When Ga5AlN6 (#8) (uniaxial strain ε = -2.4% along [010]) is calculated with SevenNet-l3i5 (machine-learned potential), the E_strain is 5.625 meV/atom and the σ_uniaxial (tensile > 0) is -6.572 GPa.